dimerized Si(100) (2×1) fully covered by OH/H pairs, one per dimer, with the OH groups in line along one side of the row, surface Si atom (bonded to O and 2 Si, and to C of the adsorbate; 1.4 Å below the adsorbate-free surface's top heavy atom) beside reacted CH2 (inserted into a surface Si-Si bond), coverage 0.85 per nm² / r²SCAN+rVV10 (remark: the surface is metastable, as it has a lower form; other products may be lower) / bond length Si-O: 1.67 Å / shortest bond length Si-Si: 2.35 Å / longest bond length Si-Si: 2.36 Å / bond length Si-C (to the adsorbate): 1.88 Å